{"compound": "reduced-density amorphous InGaZnO4 (ρ = 4.75 g cm⁻³)", "system": "Zn atom (bonded to 4 O; 3.44 Å from the defect) at an O vacancy holding one H (charge +1; as H on metal; the missing O was bonded to 2 In and 1 Ga; nearest metals Ga at 1.9 Å, In at 2.4 Å, In at 2.9 Å, Zn at 3.3 Å and Zn at 4.0 Å)", "method": "DFT-r2SCAN", "remark": "such values missed their lab check; a learned potential made the glass", "⁶⁷Zn quadrupolar coupling constant C_Q [MHz]": -31.2, "EFG asymmetry parameter η": 0.19}
{"compound": "fluorine loss from adsorbed PF2 (PF2* → PF* + F*) on the Ni/Si-terminated NiSi(010) slab with bulk axes b < a < c", "method": "r2SCAN+rVV10//rev-vdW-DF2", "remark": "the same calculation in rev-vdW-DF2 missed its lab check", "activation barrier relative to the adsorbed reactant [eV]": 0.19}
{"compound": "gaseous RhMe2", "system": "name: dimethylrhodium", "method": "ωB97X-D3(BJ)", "Hirshfeld charge q(Rh) [e]": 0.33, "charge per CH3 ligand (Hirshfeld) [e]": -0.17, "Hirshfeld atomic spin population of rhodium": 0.96, "Hirshfeld ρ_s per Me ligand": 0.02}
{"compound": "wurtzite ZnO", "space_group": "P63mc", "system": "silver substituting for zinc, charge 0, spin 1/2, about C3v symmetry, nucleus: Zn with 4 O at 1.94 to 1.98 Å, 3.3 Å from the atom with the most spin, mean of 6 alike", "method": "PBEsol on HSE06 geometries", "remark": "the isotropic part lacks core polarization", "⁶⁷Zn isotropic hyperfine interaction A_iso [MHz]": -2.20, "b(⁶⁷Zn) (hyperfine convention A∥ = a + 2b) [MHz]": -0.28}
{"compound": "gaseous AlH(OMe)2", "system": "name: hydridodimethoxoaluminium", "method": "r2SCAN-D4//ωB97X-D3(BJ)", "remark": "not checked against measurements; the ion is at best metastable", "electron affinity E(optimized neutral) − E(optimized anion) [eV]": 0.20, "anion VDE [eV]": 1.13}
{"compound": "gas-phase dissociation Al(NEt2)⁺ → Al⁺ + NEt2", "method": "ωB97M-V//ωB97X-D3(BJ)", "remark": "not checked against measurements", "dissociation energy D_0 [eV]": 1.73}
{"compound": "non-crystalline SiO2 carrying 4.1 OH per nm² of surface", "system": "surface O atom (bonded to Si, and to Hf of the adsorbate; 0.5 Å below the adsorbate-free surface's top heavy atom) beside the adsorbed product of the step (O)2HfCl2* + H2O → (O)2HfCl(OH)* + HCl (earlier: HfCl4 binds at O-H and loses Cl as HCl, then the grafted group loses Cl as HCl to another O-H), coverage = 0.69/nm2", "method": "HSE06 ΔSCF on r2SCAN+rVV10 geometries", "remark": "its lab check passed, but had no case like this; one small patch, and a learned potential made the glass; the surface is metastable, as it has a lower form; the product may have lower forms", "O 1s core-level binding energy (CLBE, from the surface's pre-adsorption vacuum level, aligned to one measured peak) [eV]": 537.03, "XPS chemical shift of O 1s from the substrate component [eV]": -1.14}
{"compound": "third intermediate in the aqueous cleavage of the Si-N bond of Si(NH2)2(OH)-NHSiH3 (a cluster model of silicon nitride) by HF with H3PO4", "system": "3 further explicit waters, etchant at 1 mol/L, its parts already together, associative path; at this point: adduct", "method": "B3LYP-D4/C-PCM", "Si–N(leaving group) distance [angstrom]": 1.962, "new Si–F bond length [angstrom]": 1.707, "angle between the newly formed bond and the leaving-group bond [degrees]": 88}
{"compound": "diamond cubic Si", "system": "germanium on a lattice site next to a silicon vacancy, net magnetization 0 μB (q = +2), 1 μB (q = +1)", "method": "HISS", "remark": "such values missed their lab check", "E(q = +2, R_eq of q = +1) − E(q = +2, R_eq of q = +2) [eV]": 0.10, "Huang–Rhys factor on the q = +2 potential energy surface, starting from the q = +1 structure": 5.4, "1D effective phonon energy ħΩ, charge +2, +2/+1 CCD [meV]": 19, "E(q = +1, R_eq of q = +2) − E(q = +1, R_eq of q = +1) [eV]": 0.11, "Huang–Rhys factor on the q = +1 potential energy surface, starting from the q = +2 structure": 5.4, "1D effective phonon energy ħΩ, charge +1, +2/+1 CCD [meV]": 20}
{"compound": "amorphous indium gallium zinc oxide with an atomic ratio of In:Ga:Zn = 1:4:1", "system": "O atom (bonded to 1 In, 1 Ga and 1 Zn; 2.90 Å from the defect) at an O vacancy holding one H (charge +1; as H on metal; the missing O was bonded to 3 Ga; nearest metals Ga at 1.8 Å, Ga at 2.3 Å, Ga at 2.8 Å, Ga at 3.0 Å and Ga at 3.1 Å)", "method": "DFT-r2SCAN", "remark": "not checked against measurements; a learned potential made the glass; without the cell's charged background, about 0.2 eV higher per unit of positive charge; with the core hole its sign may differ", "initial-state chemical shift of the O 1s binding energy from its mean in the defect-free film [eV]": -0.23, "O 1s binding energy shift in the initial-state approximation, relative to the same atom without the defect [eV]": 0.08}
{"compound": "clean (110) surface of tungsten", "system": "reaction Hf(NO3)4 → HfN4O12* (with its ring open) at a full inhibitor layer of bis(dimethylamino)dimethylsilane (bound by SiMe2(NMe2)2 → SiC4H12N* + C2H6N*; 1.3 per nm²), less one molecule per cell,, 1.48 nm² supercell, gas pressure 10 Pa", "method": "transition-state theory on r2SCAN+rVV10", "remark": "not checked against measurements; a product has no bond to the surface, and might desorb; an upper limit; other bonds change too; with estimated vibrations", "log10 of the net rate per site in s⁻¹ at 150 °C, for this reaction in the absence of competing ones": 4.1, "log10 of the net rate per site in s⁻¹ at 250 °C, for this reaction in the absence of competing ones": 4.0, "log10 of the net rate per site in s⁻¹ at 350 °C, for this reaction in the absence of competing ones": 4.0}
{"compound": "α-AlF3(01-12) at its fivefold site", "system": "ligand transfer F* + Al(CH3)3 → CH3* + AlF(CH3)2, which hands CH3 to a top Al atom (originally bonded to 5 F), 1.92 nm² cell", "method": "rev-vdW-DF2//r2SCAN+rVV10", "remark": "not checked against measurements", "adsorption energy E_ads prior to reaction, with negative values for exothermic adsorption [eV]": -1.63, "reaction energy from the separated reactants to the separated products [eV]": 0.62}
{"compound": "polar o-phase (Pca21) Hf0.5Zr0.5O2 (001) film with 6 layers of metal ions and vacuum on both sides", "system": "[001] polar axis, Hf and Zr on alternating atomic planes, adsorption of 4 H2O per face plus transfer of 1 H⁺ from the positive to the negative face in each 26 Å² cell", "method": "r2SCAN+rVV10", "remark": "not checked against measurements; some molecules are loosely bound and turn easily; sensitive to the arrangement of H", "electron potential energy in vacuum outside the positive polar surface minus that outside the negative one [eV]": -0.17}
{"compound": "the gas-phase dissociative electron attachment e⁻ + α-terpinene → C10H15 (SMILES C[C](C)C1=CC=C(C)CC1) + H⁻", "system": "parent molecule: 1-isopropyl-4-methyl-1,3-cyclohexadiene", "method": "ωB97M-V//ωB97X-D3(BJ)", "remark": "not checked against measurements", "thermochemical onset at 0 K [eV]": 2.53}
{"compound": "perovskite-phase SrHfO3 with Ba occupying 6 of the Sr sites in 8 formula units", "system": "single quasirandom supercell, fully relaxed at zero pressure, P2/m phase, pseudocubic lattice parameters a ≤ b ≤ c", "method": "DFT-PBEsol", "remark": "the same calculation in r2SCAN+rVV10 missed its lab check; its symmetry isn't settled", "polar soft-mode frequency ω_SM along a [1/cm]": 76, "soft TO mode frequency for E ∥ b [1/cm]": 68, "soft-mode wavenumber along c [1/cm]": 118, "fraction of the a-axis ionic permittivity due to the soft mode": 0.21, "soft-mode share of the b-axis lattice permittivity": 0.23, "fractional soft-mode contribution to ε_ion along c": 0.24}
{"compound": "aqueous silicon–hydrogen bond oxidation in the SiH(SiH3)2–H cluster model of Si with ClO⁻ as the oxidant", "system": "reactants plus 3 explicit H2O, etchant conc. 1 M, multistep oxidative route", "method": "DLPNO-CCSD(T)/CBS//B3LYP-D4 plus ωB97M-V/SMD solvation", "remark": "this method missed its lab check", "free energy of the pre-reaction complex with respect to the isolated reactants at 25 °C [kJ mol⁻¹]": 43.9, "relative Gibbs energy of TS1 (Si-O formation, 25 °C, separated reactants taken as zero) [kJ mol⁻¹]": 52.9, "relative Gibbs energy of the intermediate adduct (25 °C, separated reactants taken as zero) [kJ mol⁻¹]": 50.2, "Gibbs energy of the second transition state relative to the separated reactants (H-O forms, Si-H breaks and O-Cl breaks, 25 °C) [kJ/mol]": 92.9, "Gibbs free energy of the product complex relative to the separated reactants at 25 °C [kJ mol⁻¹]": -362.2}
{"compound": "gas-phase O2⁺ production via e⁻ + SiH3OO → O2⁺ + SiH3 + 2e⁻", "system": "parent molecule: silylperoxyl radical", "method": "r2SCAN-D4//ωB97X-D3(BJ)", "remark": "not checked against measurements", "thermochemical onset at 0 K [eV]": 14.27}
{"compound": "tetragonal ZrO2 in P42/nmc with Y at 6.25% and Ga at 6.25% of the cation sites and O vacancies at 3.12% of the O sites for charge neutrality", "system": "cell and ions relaxed to zero stress, single Zr28Y2Ga2O62 SQS cell", "method": "DFT-PBEsol", "remark": "the same calculation in r2SCAN+rVV10 missed its lab check", "direction-averaged clamped-strain static permittivity": 32.9, "lowest principal static dielectric constant at constant strain": 28.9, "ε_2^S (static, ε_1^S ≤ ε_2^S ≤ ε_3^S, principal values)": 31.0, "largest principal static dielectric constant at fixed strain": 38.7}
{"compound": "TS geometry for migration of atomic oxygen into Cu(111)", "system": "O areal density 2.0 nm⁻², path endpoints: lowest-energy subsurface sites ≤ 2.15 Å and 2.15–4.3 Å deep", "method": "rev-vdW-DF2", "largest host-lattice atomic displacement u_max [angstrom]": 0.33, "energy penalty for host lattice deformation [eV]": 1.38}
{"compound": "one Ru atom on free-standing single-layer 1H-MoS2 with 2 S vacancies at nearest separation across the two faces, at +4% (tensile) biaxial strain", "method": "r2SCAN+rVV10", "remark": "this method missed its lab check", "−ΔE_ads at the most stable site, relative to the free atom [eV]": 5.71, "E_TS (through-sheet penetration, free atom = 0) [eV]": -4.83, "most favorable site energy measured from bulk ruthenium [eV]": 0.96, "transition-state energy for passing through the sheet, relative to bulk Ru [eV]": 1.85, "energy of the lowest-energy site referenced to the adatom on the pristine sheet [eV]": -2.61, "energy at the through-sheet saddle point with respect to an adatom on the defect-free sheet [eV]": -1.72}
{"compound": "amorphous Si2N2O with 1.7 NH2, 3.4 OH and 3.4 NH per nm²", "system": "surface N atom (bonded to H and 2 Si; 1.9 Å below the surface's top heavy atom; one of 3 alike)", "method": "HSE06 ΔSCF on r2SCAN+rVV10 geometries", "remark": "its lab check passed, but had no case like this; one small patch, and a learned potential made the glass; the surface is metastable, as it has a lower form", "N 1s BE (vs. E_vac, one-point calibration to experiment) [eV]": 402.57, "XPS chemical shift of N 1s from the substrate component [eV]": 0.31}
{"compound": "SiC", "space_group": "F-43m", "system": "Se on Si's site at the extrinsic stacking fault on (111), charge 0", "method": "DFT-r2SCAN", "remark": "the charge may not stay on the guest", "Bader charge on Se at the site closest to the fault plane [e]": 0.68, "shortest interatomic distance from Se at the site adjacent to the fault plane (closest site) [angstrom]": 1.986, "Bader charge of Se far from the fault [e]": 0.77, "shortest interatomic distance to Se at a site far from the fault [angstrom]": 1.942, "defect relaxation volume away from the fault, in the bulk-like region [Å³]": 2.3}
{"compound": "HCOOH* dissociation into HCO* and OH* on Co(0001)", "method": "RPBE//rev-vdW-DF2", "remark": "the barrier may be far too high, as the path may not begin at the reactant's lowest pose", "activation barrier relative to the adsorbed reactant [eV]": 1.09, "transition-state energy relative to the gas-phase reactant [eV]": 1.05}
{"compound": "amorphous Si3N4 with surface densities of 4.3 NH2 and 4.3 NH per nm²", "system": "reaction [C3H4F3S]* + MoO2Cl2 → Cl* + [C3H4F3S]MoO2Cl at a full inhibitor layer of CF3C2H4SH (bound by CF3C2H4SH + NH2* → C3H4SF3* + NH3; 3.4 per nm²), 1.16 nm² of surface per supercell", "method": "ωB97M-V//r2SCAN+rVV10", "remark": "not checked against measurements; from a constrained structure, not a true saddle; its edge-sharing tetrahedra may be unusually reactive; one patch of a glass that a learned potential made; the slab has a lower form; the true top may be higher", "transition-state energy relative to the separated reactants [eV]": -0.29, "E_a from the adsorbed state [eV]": 0.28}
{"compound": "zinc-blende InAs", "system": "manganese substituting for indium", "observed": "InAs (F-43m): defect level above the valence band 23 meV (for Mn, acceptor, InMnAs alloy film, acceptor concentration up to 1.0e18 cm-3)", "method": "DD-RSH-CAM", "remark": "spin-orbit coupling matters here, and is left out; may be too deep; less sure for a partly filled d or f shell; this method missed its lab check", "transition level ε(0/-) measured from the VBM [eV]": 0.15, "transition level ε(0/-) measured down from the CBM [eV]": 0.38}
{"compound": "an extra Zn atom in organosilicate glass (SiCOH) with one methyl group to three Si", "system": "charge 0, mean over cells", "method": "r2SCAN+rVV10 on r2SCAN geometries", "remark": "not checked against measurements; the glass is a bond-switching model", "barrier to diffuse 10 Å from its lowest-energy site [eV]": 0.57}
{"compound": "Ge (Fd-3m) doped with 0.463 at.% substitutional Sb (2.0×10²⁰ cm⁻³)", "system": "neutral dopants arranged periodically, fixed undoped r2SCAN cell, without spin-orbit interaction, E_c evaluated at L", "method": "LAK on r2SCAN geometries", "remark": "the same calculation in HSE06 missed its lab check", "shift of the absorption onset to higher energy on filling the rigid bands of the undoped host with as many electrons [eV]": 0.170, "optical mass m_opt of the unperturbed host bands filled to the same electron concentration [m₀]": 0.152, "unscreened plasma frequency ħω_p (rigid-band model of the undoped host, same electron density) [eV]": 1.36}
{"compound": "body-centered cubic Nb", "system": "silver on a lattice site next to a niobium vacancy, most stable configuration on the diffusion path", "method": "DFT-r2SCAN", "remark": "a rival form or path lies close; the same calculation in PBEsol missed its lab check", "relaxation volume [Å³]": -8.5}
{"compound": "Al-doped antipolar orthorhombic Pbca Hf0.5Zr0.5O2 with 6.25% Al on the cation sites and 1.56% charge-compensating O vacancies on the O sites", "system": "cell and ions relaxed to zero stress, single Hf15Zr15Al2O63 SQS cell", "method": "HSE06 on r2SCAN+rVV10 geometries", "remark": "not checked against measurements", "ΔE_HOMO relative to the polar Pca2_1 phase, aligned at the anions [eV]": 0.02, "ΔE_CBM vs polar Pca21 phase (anion alignment) [eV]": 0.17}
{"compound": "O vacancy holding one H in amorphous In-Ga oxide (In:Ga = 1:1)", "system": "defect charge -1, Ga–H bond of 1.54 Å, H to nearest O 2.29 Å", "method": "DFT-r2SCAN", "remark": "a learned potential made the glass; this method's wavenumbers just missed their lab check", "maximum harmonic vibrational wavenumber of H [1/cm]": 1988, "net Bader charge of H [e]": -0.39}
{"compound": "reaction MoH2Cp2(g) + 2 SiH2I2(g) → MoSi2(s) + CpH(g) + 5/2 C2H2(g) + 5/2 H2(g) + 4 I(g)", "method": "ωB97M-V with measured sublimation enthalpies and rev-vdW-DF2's formation energy of the solid", "remark": "this method missed its lab check", "enthalpy of reaction at 298 K [eV]": 9.38}
{"compound": "bare Mo(110)", "system": "reaction Ru(tmm)(CO)3 → Ru(tmm)(CO)2* + CO* (Ru(tmm)(CO)3 = tricarbonyl(trimethylenemethane)ruthenium) at a full inhibitor layer of trimethoxy(propyl)silane (bound by Si(nPr)(OMe)3 → SiC5H13O2* + CH2O* + ½ H2; 2.0 per nm²), less one molecule per cell,, 1.54 nm² cell, gas at 10 Pa", "method": "transition-state theory on rev-vdW-DF2//r2SCAN+rVV10", "remark": "not checked against measurements; the inhibitors move aside, over an unknown barrier; the product can fall back, so it assumes a further step that takes 1 s; with estimated vibrations", "log10 of the net rate per site in s⁻¹ at 150 °C, for this reaction in the absence of competing ones": -7.6, "log10 of the net rate per site in s⁻¹ at 250 °C, for this reaction in the absence of competing ones": -6.1, "log10 of the net rate per site in s⁻¹ at 350 °C, for this reaction in the absence of competing ones": -5.0}